First-principles data

ZrNiAl (space group P-62m, #189) by r²SCAN => g(EF) 0.34 per eV per atom
Sr3Cu2Si2 (space group C2/m, #12) by r²SCAN => average interband dielectric loss factor ε″ over the 800–2500 nm band 18
La2Ce3PuN6 (space group C2/m, #12) by r²SCAN => unsigned on-site spin magnetic moment (Ce, w/ SOC) 0.45 Bohr magnetons, unsigned on-site spin magnetic moment (Pu, w/ SOC) 4.04 Bohr magnetons
Ba2LaAu6 (space group P6/mmm, #191) by r²SCAN => real part of the dielectric function at 633 nm -3.0, imaginary part of the dielectric constant at a wavelength of 633 nm 10